With DFT-r2SCAN, we obtain for Th3SiC (Cmcm) a net moment of 0.00 μB per atom. With DFT-r2SCAN, we obtain for La5Th3Ge6 (Amm2) a shear modulus of 39 GPa and a Young's modulus of 98 GPa. With DFT-PBEsol, we obtain for MgPtZn (Imma) a shear modulus of 60 GPa and a Young's modulus of 156 GPa. With DFT-r2SCAN, we obtain for the (212) surface of ZrIrPt2 (P4/mmm) a work function of 4.48 eV. Calculations on Be3Nb2N4 (P63/mmc) with DFT-r2SCAN yield a net moment of 0.00 μB per atom. With r²SCAN+rVV10, we obtain for GdO (P3m1) a density of 8.29 g/cm³, an energy above competing phases of 38 meV/atom, a cohesive energy of 6.67 eV/atom and a states at Fermi level of 0.13 per eV per atom. With r²SCAN+rVV10, we obtain for Al7Sb2Te8 (C2) a calculated band gap of 2.14 eV. With DFT-r2SCAN, we obtain for ScZrHgB3 (P-3m1) a density of 7.81 g/cm³, an energy above competing phases of 38 meV/atom, a cohesive energy of 5.61 eV/atom and a states at Fermi level of 0.43 per eV per atom. Calculations on a (001) slab of NiPtGeSi (P21/m) (treated as non-magnetic) with DFT-r2SCAN yield a work function of 4.53 eV. Calculations on CsRb3MgI6 (R-3c) with r²SCAN+rVV10 yield a net moment of 0.00 μB per atom. Calculations on a (11-20) slab of hexagonal delafossite YCuO2 (against: GaAs) with band alignment (HSE06, as a correction to r²SCAN+rVV10) yield a barrier for electrons from GaAs by HSE06 of 3.03 eV, a barrier for holes from GaAs by HSE06 of -0.51 eV and a limiting barrier from GaAs by HSE06 of -0.51 eV. With DFT-r2SCAN, we obtain for Pd13Be11Ga2 (Immm) a volume of 11.8 Å³ per atom. With DFT-r2SCAN, we obtain for NaHfTi2N4 (R-3m) an energy of formation of -1.58 eV per atom. With DFT-r2SCAN, we obtain for spinel V3O4 (remark: the magnetic order is undecided) a net moment of 0.00 μB per atom. With DFT-r2SCAN, we obtain for Be3Ta2N4 (P63/mmc) a calculated band gap of 1.22 eV. With r²SCAN+rVV10, we obtain for BaLa9As8SeS (Cm) a density of 5.89 g/cm³, an energy above competing phases of 17 meV/atom, a cohesive energy of 5.48 eV/atom and a states at Fermi level of 0.17 per eV per atom. With r²SCAN, against HSE06's band edges, we obtain for a F_O center in Lu2Si2O7 (P41212) a defect's donor level, below the conduction-band bottom of 1.63 eV, a defect's acceptor level, above the valence-band top of 5.40 eV and a depth of F's deepest level of 1.63 eV. Calculations on MnMoN2 (Pbcm) with DFT-r2SCAN yield a volume of 10.1 Å³ per atom. With DFT-r2SCAN, we obtain for LiZn6RuMo16O56 (P1) a density of 3.37 g/cm³, an energy above competing phases of 71 meV/atom and a cohesive energy of 5.27 eV/atom. With r²SCAN+rVV10, we obtain for GeSbTe (Imm2) a density of 6.25 g/cm³ and a cohesive energy of 3.10 eV/atom. Calculations on ordered In0.5Al0.5BO3 (C2) with DD-r²SCANH with spin-orbit coupling yield an excess of the least direct gap over the band gap by DD-r2SCANH of 0.12 eV. Calculations on Pt15TcS16 (I-4) with DFT-r2SCAN yield an energy of formation of -0.47 eV per atom. With G0W0@r²SCAN, we obtain for SnP2O7 (P-1) a calculated band gap by G0W0 of 7.95 eV. With DFT-r2SCAN, we obtain for a (10-11) slab of La3Mg3Ni2Zn (P-62m) (treated as non-magnetic) a work function of 3.07 eV. With PBEsol against the same mixture relaxed again, we obtain for Ti2GaSnC (R3m) (compare: mixture) an energy in PBEsol above the mixture of its competing phases of 26 meV per atom. Calculations on Li2CdSiTe4 (I-4) with HSE06+D3 yield a calculated least direct gap of 2.63 eV, a calculated band gap with spin-orbit coupling of 2.17 eV, a density of 4.80 g/cm³ and an energy above competing phases of 22 meV/atom. Calculations on a neutral V_Co center in ordered MnCoNiGe0.25Si0.75 (Cmmm) with DFT-r2SCAN yield a change of the net moment by a vacancy of -2.14 μB. Calculations on a (201) slab of MgBeSc2O5 (Pbam) with G0W0@r²SCAN, with the vacuum from r²SCAN yield an ionisation energy by G0W0 at the most stable face of 7.67 eV and an electron affinity by G0W0 at the most stable face of 0.52 eV. Calculations on interstitial N in Ti2Ni3 (Cmcm) with DFT-r2SCAN yield a change of the cell's net moment with one N atom added of 0.00 μB. Calculations on BeB144O23 (Cm) with DFT-HSE06 yield a calculated band gap of 1.61 eV. With DFT-HSE06, we obtain for RbCuGaAlS4 (C2/c) a calculated band gap of 2.93 eV. With DFT-HSE06, we obtain for MgGa2SnN4 (I-4) a calculated band gap of 2.39 eV.